Computed values

Compound & Case & Theory & Remark & Result \\
\hline
a-HfO$_{2}$ (6.7 OH nm⁻²) bearing Mo(cht)(CO)$_{2}$* from Mo(cht)(CO)$_{3}$ → Mo(cht)(CO)$_{2}$* + CO & reaction Mo(cht)(CO)2* + H2 → MoH(CO)2(cht·H)*, 1.19 nm² supercell & HSE06-D3(BJ)//r²SCAN+rVV10 & not checked against measurements; one patch of a glass that a learned potential made; the precursor's own reaction is doubtful; the reference surface relaxed to a lower form; the surface rearranged as it relaxed & ΔE$_{r}$ for forming the adsorbed products from the non-interacting reactants, with the surface annealed 0.14 eV \\
amorphous Al$_{2}$O$_{3}$ film surface with an areal OH density of 7.2/nm² & reaction [C6H5FN]* + MoCl5 → Cl* + [C6H5FN]MoCl4 at a full inhibitor layer of FC6H4NH2 (bound by FC6H4NH2 + OH* → C6H5NF* + H2O; 3.6 per nm²), 1.11 nm² supercell & optB88-vdW//r²SCAN+rVV10 & not checked against measurements; in the adsorbed product the ligand only bridges to the surface; one patch of a glass that a learned potential made; the slab has a lower form & adsorbed-product state energy with respect to the isolated reactants 0.32 eV \\
bare (0001) face of ruthenium & reaction C11H19O2* + H2 → Hthd + H* at a full inhibitor layer of 2,2,6,6-tetramethyl-3,5-heptanedione (enol) (bound by Hthd → C11H19O2* + ½ H2; 1.9 per nm²), 1.57 nm² supercell & optB88-vdW//r²SCAN+rVV10 & r2SCAN+rVV10 missed its lab check on layers' densities and losses & adsorbed-product state energy with respect to the isolated reactants -0.55 eV; net reaction energy with reactants and products at infinite separation 0.84 eV; overall reaction energy, separated reactants to separated products (annealed surface) 0.65 eV; energy of desorption of the volatile product 1.39 eV \\
bare cubic-phase TaN(100) with a distortion & reaction butanal → C4H7O* + H* (by C-H scission, on the surface's metal atoms), 1.54 nm² supercell & r²SCAN+rVV10 & not checked against measurements; a structure isn't fully relaxed; the ideal slab's distortion is peculiar to this cell & adsorbed-product state energy with respect to the isolated reactants -2.38 eV \\
amorphous WO$_{3}$ surface bearing 4.1 OH groups per square nanometer, a model of the native oxide on W metal & reaction Mo(cht)(CO)3 → Mo(cht)(CO)2* + CO (Mo(cht)(CO)3 = tricarbonyl(cycloheptatriene)molybdenum), 1.46 nm² supercell & r²SCAN+rVV10 & not checked against measurements; one patch of a glass that a learned potential made; the path was followed in a higher electronic state & adsorbed-product state energy with respect to the isolated reactants 0.57 eV \\
Co native oxide surface model: wurtzite CoO(0001), 5.7 OH/nm², all bridging & reaction O-H* + Ru(tmm)(CO)3 → O-Ru(CO)3(tmm·H)* (Ru(tmm)(CO)3 = tricarbonyl(trimethylenemethane)ruthenium) at a full inhibitor layer of butylphosphonic acid (bound by BuPO3H2 → PC4H10O3* + H*; 2.8 per nm²), 1.40 nm² supercell & optB88-vdW//r²SCAN+rVV10 & not checked against measurements; a product has no bond to the surface, and might desorb; a surface atom is drawn up, over an unknown barrier; other bonds change too; this method nearly closes the oxide's gap & adsorbed-product state energy with respect to the isolated reactants -0.80 eV \\
bare TiN(100) & reaction 2 PC4H10O3* → PC4H10O2* + PC4H9O3* + HO* at a full inhibitor layer of butylphosphonic acid (bound by BuPO3H2 → PC4H10O3* + ½ H2; 5.6 per nm²), 1.78 nm² cell & rev-vdW-DF2//r²SCAN+rVV10 & r2SCAN+rVV10 missed its lab check on layers' densities and losses; other bonds change too; the products may lie far above their lowest places & ΔE$_{rxn}$ (adsorbed products) 2.56 eV \\
bare (110) face of molybdenum & reaction C3H9Si* → CH3* + C2H6Si* at a full inhibitor layer of (diethylamino)trimethylsilane (bound by SiMe3(NEt2) → C4H10N* + SiC3H9*; 1.3 per nm²), 1.54 nm² supercell & RPBE//r²SCAN+rVV10 & r2SCAN+rVV10 missed its lab check on layers' densities and losses; the products may lie far above their lowest places & ΔE$_{rxn}$ (adsorbed products) 0.14 eV \\
β-Si$_{3}$N$_{4}$(0001) (surface groups per nm²: 6.0 Si-H, 6.0 NH) & reaction N-H* + HfCp(NMe2)3 → N-Hf(C5H5)(NMe2)2* + HNMe2 (HfCp(NMe2)3 = (cyclopentadienyl)tris(dimethylamido)hafnium), 1.50 nm² supercell & r²SCAN+rVV10 & not checked against measurements & net reaction energy with reactants and products at infinite separation 0.05 eV \\
hydroxylated monoclinic ZrO2(-111), with 4.5 bridging OH per nm², carrying the product of O-H* + Ru(PhEt)(Et-chd) → O-Ru(PhEt)(Et-chd·H)* & reaction Ru(PhEt)(Et-chd·H)* + H2 → RuH(PhEt)* + Et-chd·H2, 1.33 nm² supercell & optB88-vdW//r²SCAN+rVV10 & not checked against measurements & adsorbed-product state energy with respect to the isolated reactants -0.29 eV; net reaction energy with reactants and products at infinite separation 0.10 eV; energy of desorption of the volatile product 0.39 eV \\
bare (111) face of platinum & reaction Ru(acac)2(CO)2 → C12H13O6Ru* + H* (by C-H scission; Ru(acac)2(CO)2 = bis(acetylacetonato)dicarbonylruthenium), 1.67 nm² supercell & r²SCAN+rVV10 & not checked against measurements & adsorbed-product state energy with respect to the isolated reactants -3.40 eV \\
bare (110) face of tungsten & reaction [C6H12BO2]* + HfCl4 → Cl* + [C6H12BO2]HfCl3* at a full inhibitor layer of pinacolborane (bound by HBpin → BC6H12O2* + ½ H2; 2.7 per nm²), 1.48 nm² supercell & optB88-vdW//r²SCAN+rVV10 & not checked against measurements & adsorbed-product state energy with respect to the isolated reactants -0.81 eV \\
bare (111) face of copper & reaction CoCp(CO)2 → Co(CO)2* + C5H5* (CoCp(CO)2 = dicarbonyl(cyclopentadienyl)cobalt), 0.88 nm² supercell & r²SCAN+rVV10 & not checked against measurements; the path was followed in a higher electronic state & adsorbed-product state energy with respect to the isolated reactants -1.17 eV \\
adsorbate-free (111) surface of CoSi$_{2}$ whose outermost trilayer is Si-Co-Si & reaction Ru(tmm)(CO)3 → Ru(tmm)(CO)2* + CO* (Ru(tmm)(CO)3 = tricarbonyl(trimethylenemethane)ruthenium) at a full inhibitor layer of (dimethylamino)trimethylsilane (bound by SiMe3(NMe2) → SiC5H14N* + H*; 2.7 per nm²), less one molecule per cell,, 1.10 nm² supercell & optB88-vdW//r²SCAN+rVV10 & not checked against measurements & adsorbed-product state energy with respect to the isolated reactants -1.52 eV \\
Si(100)-(2×1):Cl with one Cl per dimer atom & reaction Cl* + Hf(NEtMe)4 → NEtMe* + HfCl(NEtMe)3 (Hf(NEtMe)4 = tetrakis(ethylmethylamido)hafnium), 1.18 nm² supercell & r²SCAN+rVV10 & not checked against measurements & net reaction energy with reactants and products at infinite separation -0.81 eV; overall reaction energy, separated reactants to separated products (annealed surface) -0.93 eV \\
methylated a-SiO$_{2}$ slab modeling SiOCH, bearing 2.8 Si-CH$_{3}$ groups and 1.4 OH groups per nm² & reaction O-H* + CCTBA → O-Co2(CO)6(C6H10·H)* (CCTBA = dicobalt hexacarbonyl tert-butylacetylene), 1.45 nm² supercell & r²SCAN+rVV10 & not checked against measurements; one patch of a glass that a learned potential made; the slab may have a lower form & adsorbed-product state energy with respect to the isolated reactants 0.21 eV \\